Calculated properties

Calculations on the gas-phase reaction YCp2Br → YCp2 + Br with a collision-limit estimate on ωB97M-V//PBE0-D3(BJ) (remark: not checked against measurements) yield an upper-limit estimate of log10(k∞ / s⁻¹) at T = 200 °C of -35.9, an upper-limit estimate of log10(k∞ / s⁻¹) at T = 300 °C of -26.7 and an upper-limit estimate of log10(k∞ / s⁻¹) at T = 400 °C of -20.3.
With a collision-limit estimate on ωB97M(2)//PBE0-D3(BJ), we obtain for the gas-phase reaction Co(Me-amd)3 → Co(Me-amd)2 + Me-amd (Me-amd: N,N'-dimethylacetamidinato) (remark: not checked against measurements; the functionals disagree widely; far from the other functionals; a ground state's spin is unsure) an upper-limit estimate of log10(k∞ / s⁻¹) at T = 300 °C of -1.9.
With a collision-limit estimate on ωB97M-V//PBE0-D3(BJ), we obtain for the gas-phase reaction Ti(SiH3)(OMe)3 → Ti(OMe)3 + SiH3 (remark: not checked against measurements) an upper-limit estimate of log10(k∞ / s⁻¹) at T = 200 °C of -2.4, an upper-limit estimate of log10(k∞ / s⁻¹) at T = 300 °C of 1.3 and an upper-limit estimate of log10(k∞ / s⁻¹) at T = 400 °C of 4.0.
Calculations on the gas-phase reaction In(CF3)3 → In(CF3)2 + CF3 with a collision-limit estimate on ωB97M-V//PBE0-D3(BJ) (remark: not checked against measurements) yield an upper-limit estimate of log10(k∞ / s⁻¹) at T = 200 °C of -7.7, an upper-limit estimate of log10(k∞ / s⁻¹) at T = 300 °C of -3.0 and an upper-limit estimate of log10(k∞ / s⁻¹) at T = 400 °C of 0.4.
With a collision-limit estimate on ωB97M-V//PBE0-D3(BJ), we obtain for the gas-phase reaction W(CO)5(NH3) → W(CO)5 + NH3 (remark: not checked against measurements) an upper-limit estimate of log10(k∞ / s⁻¹) at T = 200 °C of 2.2, an upper-limit estimate of log10(k∞ / s⁻¹) at T = 300 °C of 4.8 and an upper-limit estimate of log10(k∞ / s⁻¹) at T = 400 °C of 6.6.
With a collision-limit estimate on PBE0-D3(BJ), we obtain for the gas-phase reaction Bi(CF3)3 → Bi(CF3)2 + CF3 (remark: not checked against measurements) an upper-limit estimate of log10(k∞ / s⁻¹) at T = 200 °C of -0.6.
With a collision-limit estimate on PBE0-D3(BJ), we obtain for the gas-phase reaction [RhCl(PF3)2]2 → 2 RhCl(PF3)2 (remark: not checked against measurements) an upper-limit estimate of log10(k∞ / s⁻¹) at T = 200 °C of -5.7, an upper-limit estimate of log10(k∞ / s⁻¹) at T = 300 °C of -1.1 and an upper-limit estimate of log10(k∞ / s⁻¹) at T = 400 °C of 2.2.
Calculations on the gas-phase reaction LaCp2(SiH3) → LaCp2 + SiH3 with a collision-limit estimate on ωB97M-V//PBE0-D3(BJ) (remark: not checked against measurements) yield an upper-limit estimate of log10(k∞ / s⁻¹) at T = 200 °C of -10.7, an upper-limit estimate of log10(k∞ / s⁻¹) at T = 300 °C of -5.6 and an upper-limit estimate of log10(k∞ / s⁻¹) at T = 400 °C of -2.1.
With a collision-limit estimate on ωB97M-V//PBE0-D3(BJ), we obtain for the gas-phase reaction SnCpMe3 → SnMe3 + Cp (remark: not checked against measurements) an upper-limit estimate of log10(k∞ / s⁻¹) at T = 300 °C of -2.3 and an upper-limit estimate of log10(k∞ / s⁻¹) at T = 400 °C of 0.9.
With a collision-limit estimate on ωB97M-V//PBE0-D3(BJ), we obtain for the gas-phase reaction [Mg(Me-amd)2]2 → 2 Mg(Me-amd)2 (Me-amd: N,N'-dimethylacetamidinato) (remark: not checked against measurements) an upper-limit estimate of log10(k∞ / s⁻¹) at T = 200 °C of 4.6, an upper-limit estimate of log10(k∞ / s⁻¹) at T = 300 °C of 7.2 and an upper-limit estimate of log10(k∞ / s⁻¹) at T = 400 °C of 9.0.
Calculations on the gas-phase reaction Al(OAc)3 → Al(OAc)2 + OAc with a collision-limit estimate on PBE0-D3(BJ) (remark: not checked against measurements) yield an upper-limit estimate of log10(k∞ / s⁻¹) at T = 200 °C of -40.2, an upper-limit estimate of log10(k∞ / s⁻¹) at T = 300 °C of -29.5 and an upper-limit estimate of log10(k∞ / s⁻¹) at T = 400 °C of -22.1.
Calculations on the gas-phase reaction IrH(PF3)4 → IrH(PF3)3 + PF3 with a collision-limit estimate on PBE0-D3(BJ) (remark: not checked against measurements) yield an upper-limit estimate of log10(k∞ / s⁻¹) at T = 200 °C of 0.6.
With a collision-limit estimate on CCSD(T)//PBE0-D3(BJ), we obtain for the gas-phase reaction Hf(hmds)(OMe)3 → Hf(OMe)3 + hmds (hmds: bis(trimethylsilyl)amido) (remark: not checked against measurements) an upper-limit estimate of log10(k∞ / s⁻¹) at T = 200 °C of -31.5, an upper-limit estimate of log10(k∞ / s⁻¹) at T = 300 °C of -22.3 and an upper-limit estimate of log10(k∞ / s⁻¹) at T = 400 °C of -15.8.
With a collision-limit estimate on CCSD(T)//PBE0-D3(BJ), we obtain for the gas-phase reaction MoO2(Me-amd)2 → MoO2(Me-amd) + Me-amd (Me-amd: N,N'-dimethylacetamidinato) (remark: not checked against measurements; the program warned about an electronic state) an upper-limit estimate of log10(k∞ / s⁻¹) at T = 200 °C of -11.5, an upper-limit estimate of log10(k∞ / s⁻¹) at T = 300 °C of -5.9 and an upper-limit estimate of log10(k∞ / s⁻¹) at T = 400 °C of -1.9.
With a collision-limit estimate on PBE0-D3(BJ), we obtain for the gas-phase reaction Sn(OAc)2 → Sn(OAc) + OAc (remark: not checked against measurements) an upper-limit estimate of log10(k∞ / s⁻¹) at T = 200 °C of -23.5, an upper-limit estimate of log10(k∞ / s⁻¹) at T = 300 °C of -16.1 and an upper-limit estimate of log10(k∞ / s⁻¹) at T = 400 °C of -10.9.
With a collision-limit estimate on CCSD(T)//PBE0-D3(BJ), we obtain for the gas-phase reaction OsO2 → OsO + O (remark: not checked against measurements; spin-orbit coupling is treated only roughly; a ground state's spin is unsure; a large T1 diagnostic; the program warned about an electronic state) an upper-limit estimate of log10(k∞ / s⁻¹) at T = 200 °C of -52.4, an upper-limit estimate of log10(k∞ / s⁻¹) at T = 300 °C of -40.4 and an upper-limit estimate of log10(k∞ / s⁻¹) at T = 400 °C of -32.0.